LaYPt$_{2}$ intermetallic (Amm2)
functional: SevenNet-0 (machine-learned potential)
average volume per atom: 24.0 Å3/atom

MoAl$_{2}$Cu intermetallic (P4/mmm)
functional: PET-OMat-S (machine-learned potential)
elastic tensor component C$_{44}$: 71.89 GPa
VRH Poisson's ratio: 0.360
v$_{L}$ (polycrystal): 5.633 km s⁻¹
v$_{t}$ (polycrystal): 2.634 km s⁻¹
elastic-constant Debye temperature T$_{D}$: 363.2 K